First-principles data

Task: estimate the HSE06 result for Cr on Hf's site in monoclinic HfO2 (space group P21/c) (net spin 1 μB at charge +1 and 2 μB at charge 0) (remark: such values missed their lab check).
Answer: emission FWHM at 0 K for electron capture in charge state +1 0.55 eV